Calculated properties

Q: What does LAK on r2SCAN geometries give for a Zn atom (bonded to 4 O; 2.63 Å from the defect) at interstitial H (charge -1; as a hydroxyl; nearest metals In at 2.6 Å, Zn at 2.6 Å, Ga at 2.7 Å, In at 2.7 Å and In at 2.7 Å) in amorphous form of InGaZnO$_{4}$ (remark: such values missed their lab check; a learned potential made the glass; metals trap two of the electrons, and in HSE06 such forms are almost never as stable as charge +1)?
A: The ⁶⁷Zn quadrupolar coupling constant C_Q is -10.3 MHz.

Q: What does HSE06 on r2SCAN geometries give for a Zn atom (bonded to 4 O at 1.87 to 2.03 Å) in amorphous In-Ga-Zn-O (In:Ga:Zn = 1:3:2) (pristine, quenched model 5) (remark: such values missed their lab check; a learned potential made the glass)?
A: The ⁶⁷Zn quadrupolar coupling constant C_Q is -17.2 MHz.

Q: What does HSE06 on r2SCAN geometries give for a Zn atom (bonded to 5 O at 1.94 to 2.18 Å) in amorphous In-Ga-Zn-O (In:Ga:Zn = 2:2:1) (pristine, quenched model 2) (remark: such values missed their lab check; a learned potential made the glass)?
A: The ⁶⁷Zn quadrupolar coupling constant C_Q is 13.1 MHz.

Q: What does LAK on r2SCAN geometries give for a Zn atom (bonded to 4 O and 1 H; to 4 O without the defect; 1.71 Å from the defect) at interstitial H (charge -1; as H on metal; nearest metals Zn at 1.7 Å, Zn at 1.7 Å, Zn at 2.6 Å, Zn at 2.6 Å and Zn at 2.7 Å) in amorphous indium-zinc oxide (1:3 In:Zn) (remark: such values missed their lab check; a learned potential made the glass; usually not the lowest form at this charge)?
A: The ⁶⁷Zn quadrupolar coupling constant C_Q is -21.6 MHz.

Q: What does LAK on r2SCAN geometries give for a Zn atom (with a share of the trapped electrons; neighbours O at 1.93, 2.08 and 2.14 Å; nearest metal Ga at 2.41 Å; 3.67 Å from the defect) at interstitial H (charge -1; as a hydroxyl; nearest metals Ga at 2.4 Å, Zn at 2.4 Å, Ga at 2.7 Å, Ga at 2.8 Å and Ga at 2.8 Å) in amorphous Ga-Zn oxide (Ga:Zn = 1:1) (remark: such values missed their lab check; a learned potential made the glass; metals trap two of the electrons, and in HSE06 such forms are almost never as stable as charge +1; includes a lasting rearrangement of the glass)?
A: The ⁶⁷Zn quadrupolar coupling constant C_Q is -20.1 MHz and the asymmetry η$_{Q}$ of the quadrupole coupling tensor is 0.47.

Q: What does r2SCAN meta-GGA give for a Zn atom (bonded to 4 O; 3.82 Å from the defect) at an O vacancy (charge 0; the missing O was bonded to 1 In, 2 Ga and 1 Zn; nearest metals In at 1.4 Å, Ga at 1.8 Å, Zn at 2.5 Å, Ga at 2.5 Å and Ga at 3.5 Å) in amorphous In-Ga-Zn oxide (In:Ga:Zn = 1:2:1) (remark: such values missed their lab check; a learned potential made the glass)?
A: The ⁶⁷Zn quadrupolar coupling constant C_Q is -22.0 MHz and the asymmetry η$_{Q}$ of the quadrupole coupling tensor is 0.59.

Q: What does r2SCAN meta-GGA give for a Zn atom (bonded to 4 O; 3.98 Å from the defect) at an O vacancy holding one H (charge +1; as H on metal; the missing O was bonded to 1 In, 1 Ga and 2 Zn; nearest metals Zn at 2.0 Å, Zn at 2.0 Å, In at 2.2 Å, Ga at 2.5 Å and Zn at 3.4 Å) in amorphous In-Ga-Zn-O (In:Ga:Zn = 1:1:2) (remark: such values missed their lab check; a learned potential made the glass)?
A: The ⁶⁷Zn quadrupolar coupling constant C_Q is 24.2 MHz and the asymmetry η$_{Q}$ of the quadrupole coupling tensor is 0.56.

Task: estimate the LAK on r2SCAN geometries result for a Zn atom (bonded to 4 O; 3.45 Å from the defect) at an O vacancy (charge 0; the missing O was bonded to 3 In and 1 Zn; nearest metals Zn at 1.9 Å, In at 2.1 Å, In at 2.2 Å, In at 2.7 Å and Zn at 3.3 Å) in amorphous indium-zinc oxide (1:1 In:Zn) (remark: such values missed their lab check; a learned potential made the glass; the structure isn't a minimum in HSE06; it may ionize in a larger cell).
Answer: ⁶⁷Zn quadrupolar coupling constant C_Q 11.7 MHz

Q: What does LAK on r2SCAN geometries give for a Zn atom (bonded to 4 O at 1.85 to 2.05 Å) in amorphous In-Ga-Zn-O (In:Ga:Zn = 2:1:2) (pristine, quenched model 2) (remark: such values missed their lab check; a learned potential made the glass)?
A: The ⁶⁷Zn quadrupolar coupling constant C_Q is -24.7 MHz.

Q: What does LAK on r2SCAN geometries give for a Zn atom (bonded to 4 O at 1.89 to 2.45 Å) in amorphous gallium-zinc oxide (1:2 Ga:Zn) (pristine, quenched model 1) (remark: such values missed their lab check; a learned potential made the glass)?
A: The ⁶⁷Zn quadrupolar coupling constant C_Q is 37.5 MHz.

Q: What does HSE06 on r2SCAN geometries give for a Zn atom (bonded to 4 O; 3.28 Å from the defect) at an O vacancy holding one H (charge +1; as H on metal; the missing O was bonded to 2 In and 2 Zn; nearest metals Zn at 2.0 Å, In at 2.2 Å, In at 2.2 Å, Zn at 2.5 Å and Zn at 3.5 Å) in amorphous In-Ga-Zn-O (In:Ga:Zn = 2:1:1) (remark: such values missed their lab check; a learned potential made the glass)?
A: The ⁶⁷Zn quadrupolar coupling constant C_Q is 14.2 MHz.

Q: What does LAK on r2SCAN geometries give for a Zn atom (bonded to 4 O at 1.90 to 2.47 Å) in amorphous In-Ga-Zn-O (In:Ga:Zn = 5:1:3) (pristine, quenched model 2) (remark: such values missed their lab check; a learned potential made the glass)?
A: The ⁶⁷Zn quadrupolar coupling constant C_Q is 41.6 MHz.